Simulation summary

wurtzite AlN with Fe on 8.33% of the cation sites, stress-free, one quasi-random Al44Fe4N48 cell
functional: r2SCAN meta-GGA
ε_⊥^S (static, E ⊥ c): 8.28
κ_33 (static, fixed strain): 9.80

wurtzite-structure GaN with 8.33% of its cation sites occupied by Cr, σ = 0, single SQS configuration, Ga44Cr4N48
functional: r2SCAN+rVV10
remark: not checked against measurements; the gap is narrow, which makes responses unsure
ε_⊥^S (static, E ⊥ c): 10.61
κ_33 (static, fixed strain): 12.21